r2SCAN+rVV10 gives silver indium telluride (I-42d, tetragonal) a lattice thermal conductivity in its best direction at 300 K by the Boltzmann equation in r2SCAN of 1.65 W/(m K).
r2SCAN+rVV10 gives RbHg3Br7 (C2/m, monoclinic) a net magnetic moment of 0.00 μB per atom.
Boltzmann equation in r2SCAN, with Er's mass set to 45 predicts that ErInO3 (P63cm, hexagonal) (temperature: 300, mass of: Er, mass: 45.0) has a mean lattice thermal conductivity at 300 K by the Boltzmann equation in r2SCAN, with one element's mass changed of 12.46 W/(m K), a lattice thermal conductivity in its best direction at 300 K by the Boltzmann equation in r2SCAN, with one element's mass changed of 12.72 W/(m K), a lattice thermal conductivity in its worst direction at 300 K by the Boltzmann equation in r2SCAN, with one element's mass changed of 12.33 W/(m K), a ratio of the best direction's lattice thermal conductivity to the worst's at 300 K by the Boltzmann equation in r2SCAN, with one element's mass changed of 1.03, a mean lattice thermal conductivity with one isotope of each element at 300 K by the Boltzmann equation in r2SCAN, with one element's mass changed of 12.48 W/(m K) and a mean width of the phonons, as a share of their frequency, at 300 K by the Boltzmann equation in r2SCAN, with one element's mass changed of 1.52 %.
hybrid DFT (HSE06) predicts that LaRhTeO6 (P-31c, trigonal) (temperature: 300) has a lattice thermal conductivity in its best direction at 300 K by the Boltzmann equation in HSE06 of 10.43 W/(m K), a mean lattice thermal conductivity with one isotope of each element at 300 K by the Boltzmann equation in HSE06 of 9.27 W/(m K), a share of the heat-carrying phonons' scattering that is by four-phonon collisions at 300 K by the Boltzmann equation in HSE06 of 4.5 %, a free path beyond which half of the heat is carried at 300 K by the Boltzmann equation in HSE06 of 30.4 nm, a lattice thermal conductivity along a at 300 K by the Boltzmann equation in HSE06 of 10.43 W/(m K) and a lattice thermal conductivity along b at 300 K by the Boltzmann equation in HSE06 of 10.43 W/(m K).
DFT (r2SCAN) gives Cr3MnAl2 (P4mm, tetragonal) a formation energy of -0.15 eV per atom.
Boltzmann equation in the hybrid HSE06 predicts that manganese metasilicate (C2/c, monoclinic) has a share of the lattice thermal conductivity that is tunnelling between modes at 300 K by the Boltzmann equation in HSE06 of 21.29 % and a mean width of the phonons, as a share of their frequency, at 300 K by the Boltzmann equation in HSE06 of 3.46 %.
DFT (r2SCAN) gives TiNbSbO6 (P-1, triclinic) a formation energy of -2.64 eV per atom.
r2SCAN+U+rVV10 predicts that manganese chromite (Fd-3m, cubic) has a shear modulus of 70 GPa and a Young's modulus of 186 GPa.
DFT (r2SCAN) predicts that Fe5Co (Cmmm, orthorhombic) has a net magnetic moment of 2.50 μB per atom.
Boltzmann equation in the hybrid HSE06 gives GaAl4Sb5 (Imm2) a share of the lattice thermal conductivity that is tunnelling between modes at 300 K by the Boltzmann equation in HSE06 of 0.44 %, a ratio of the best direction's lattice thermal conductivity to the worst's at 300 K by the Boltzmann equation in HSE06 of 1.32, a lattice thermal conductivity in its worst direction at 300 K by the Boltzmann equation in HSE06 of 34.11 W/(m K), a mean width of the phonons, as a share of their frequency, in HSE06 at 300 K of 0.3 % and a mean lattice thermal conductivity at 300 K by the Boltzmann equation in HSE06 of 39.55 W/(m K).
Boltzmann equation in r2SCAN gives Cr4SiSe8 (F-43m) a share of the lattice thermal conductivity that is tunnelling between modes at 300 K by the Boltzmann equation in r2SCAN of 1.35 % and a mean width of the phonons, as a share of their frequency, at 300 K by the Boltzmann equation in r2SCAN of 0.85 %.
r2SCAN+rVV10, from the optical spectrum gives La4Sb2Te (I4/mmm) a plasma energy of the free electrons of 2.38 eV.
r2SCANh predicts that monoclinic GaAlO3 (C2/m) has a formation energy of -2.73 eV per atom.
r2SCAN, with independent particles gives Mn5Fe5Si6 (Amm2, orthorhombic) a film's extinction coefficient k at 365 nm of 2.25 and a film's refractive index n at 365 nm of 2.34.
r2SCAN, quasi-harmonic to first order gives tantalum nitride (P-62m, hexagonal) a mean linear thermal expansion at 300 K by r2SCAN of 4.1 10⁻⁶/K, a mean linear thermal expansion from 300 to 1000 K by r2SCAN of 5.17 10⁻⁶/K, a mean Grüneisen parameter at 300 K by r2SCAN of 1.49 and a thermal pressure coefficient at 300 K by r2SCAN of 3.91 MPa/K. As measured, TaN (P-62m) has a linear thermal expansion coefficient of 3.2 10⁻⁶/K (ε, hexagonal).
Meep, on r2SCAN gives AuCd3 (Pm-3m, cubic) a contrast of the mask's dense lines of 95.4 % and a mask's difference in best focus between two pitches of 19.3 nm.